Computed values

r2SCAN meta-GGA run on tetragonal BiInNi6 in P4/mmm, no. 123 finished: intraband plasma frequency = 2.13 eV, Fermi velocity v_F (rms) = 1.99 ×10⁵ m/s, figure of merit ρ_0λ = 26.2 ×10⁻¹⁶ Ω m², min. plasma freq. = 2.03 eV, highest plasma frequency ω_p in any direction = 2.18 eV, electrical resistivity times electron mean free path (ρ·λ) for transport along the best axis = 25.3 ×10⁻¹⁶ Ω m²
r2SCAN meta-GGA run on Ac2Ni2In in Cmmm finished: intraband plasma frequency = 3.94 eV, Fermi velocity v_F (rms) = 4.83 ×10⁵ m/s, figure of merit ρ_0λ = 16.1 ×10⁻¹⁶ Ω m², min. plasma freq. = 2.83 eV, highest plasma frequency ω_p in any direction = 4.62 eV, electrical resistivity times electron mean free path (ρ·λ) for transport along the best axis = 11.7 ×10⁻¹⁶ Ω m²
r2SCAN meta-GGA run on rhombohedral PtSrZn2 in R-3m, no. 166 finished: intraband plasma frequency = 5.36 eV, Fermi velocity v_F (rms) = 7.35 ×10⁵ m/s, figure of merit ρ_0λ = 14.1 ×10⁻¹⁶ Ω m², min. plasma freq. = 2.63 eV, highest plasma frequency ω_p in any direction = 6.30 eV, electrical resistivity times electron mean free path (ρ·λ) for transport along the best axis = 10.7 ×10⁻¹⁶ Ω m²
r2SCAN meta-GGA run on tetragonal Al2Ti9Zn in P4/mmm, no. 123 finished: intraband plasma frequency = 2.25 eV, Fermi velocity v_F (rms) = 1.87 ×10⁵ m/s, figure of merit ρ_0λ = 20.0 ×10⁻¹⁶ Ω m², min. plasma freq. = 2.24 eV, highest plasma frequency ω_p in any direction = 2.27 eV, electrical resistivity times electron mean free path (ρ·λ) for transport along the best axis = 19.6 ×10⁻¹⁶ Ω m²
r2SCAN meta-GGA run on MgIr2Ga in P4/mmm finished: intraband plasma frequency = 6.97 eV, Fermi velocity v_F (rms) = 10.4 ×10⁵ m/s, figure of merit ρ_0λ = 10.9 ×10⁻¹⁶ Ω m², min. plasma freq. = 6.94 eV, highest plasma frequency ω_p in any direction = 7.02 eV, electrical resistivity times electron mean free path (ρ·λ) for transport along the best axis = 10.6 ×10⁻¹⁶ Ω m²
r2SCAN+U run on Cr2SnV3(PO4)6 in P1 finished: intraband plasma frequency = 0.20 eV, Fermi velocity v_F (rms) = 0.24 ×10⁵ m/s, figure of merit ρ_0λ = 326 ×10⁻¹⁶ Ω m², min. plasma freq. = 0.10 eV, highest plasma frequency ω_p in any direction = 0.30 eV, electrical resistivity times electron mean free path (ρ·λ) for transport along the best axis = 147 ×10⁻¹⁶ Ω m²
r2SCAN meta-GGA run on tetragonal Al8CaMn4 in I4/mmm, no. 139 finished: intraband plasma frequency = 1.66 eV, Fermi velocity v_F (rms) = 1.97 ×10⁵ m/s, figure of merit ρ_0λ = 38.3 ×10⁻¹⁶ Ω m², min. plasma freq. = 1.60 eV, highest plasma frequency ω_p in any direction = 1.69 eV, electrical resistivity times electron mean free path (ρ·λ) for transport along the best axis = 37.3 ×10⁻¹⁶ Ω m²
r2SCAN meta-GGA run on NiFe2Se4 in C2/m finished: intraband plasma frequency = 2.89 eV, Fermi velocity v_F (rms) = 4.37 ×10⁵ m/s, figure of merit ρ_0λ = 27.0 ×10⁻¹⁶ Ω m², min. plasma freq. = 1.16 eV, highest plasma frequency ω_p in any direction = 3.74 eV, electrical resistivity times electron mean free path (ρ·λ) for transport along the best axis = 16.9 ×10⁻¹⁶ Ω m²
r2SCAN meta-GGA run on hexagonal As4Hf3Sr in P63/mmc, no. 194 finished: intraband plasma frequency = 3.25 eV, Fermi velocity v_F (rms) = 5.60 ×10⁵ m/s, figure of merit ρ_0λ = 27.0 ×10⁻¹⁶ Ω m², min. plasma freq. = 2.54 eV, highest plasma frequency ω_p in any direction = 3.56 eV, electrical resistivity times electron mean free path (ρ·λ) for transport along the best axis = 23.2 ×10⁻¹⁶ Ω m²
r2SCAN meta-GGA run on monoclinic Au3Ba3In in C2/m, no. 12 finished: intraband plasma frequency = 2.43 eV, Fermi velocity v_F (rms) = 3.58 ×10⁵ m/s, figure of merit ρ_0λ = 31.8 ×10⁻¹⁶ Ω m², min. plasma freq. = 1.93 eV, highest plasma frequency ω_p in any direction = 2.66 eV, electrical resistivity times electron mean free path (ρ·λ) for transport along the best axis = 25.8 ×10⁻¹⁶ Ω m²
r2SCAN meta-GGA run on cubic AlAu6Ca12 in Im-3, no. 204 finished: intraband plasma frequency = 2.28 eV, Fermi velocity v_F (rms) = 2.82 ×10⁵ m/s, figure of merit ρ_0λ = 28.7 ×10⁻¹⁶ Ω m²
r2SCAN meta-GGA run on orthorhombic Au2InNi2 in Imma, no. 74 finished: intraband plasma frequency = 4.82 eV, Fermi velocity v_F (rms) = 5.43 ×10⁵ m/s, figure of merit ρ_0λ = 12.0 ×10⁻¹⁶ Ω m², min. plasma freq. = 4.37 eV, highest plasma frequency ω_p in any direction = 5.26 eV, electrical resistivity times electron mean free path (ρ·λ) for transport along the best axis = 10.3 ×10⁻¹⁶ Ω m²